Calculations on orthorhombic PbZnO2 (Pmma) with rVV10 yield a ΔHf of -1.2 eV atom⁻¹. Calculations on stishovite (SiO2) (P4_2/mnm) with DFT (r2SCAN) (remark: doubtful: it includes the strain energy of another functional's geometry) yield a total energy with respect to the Cc structure of 131.1 meV per atom.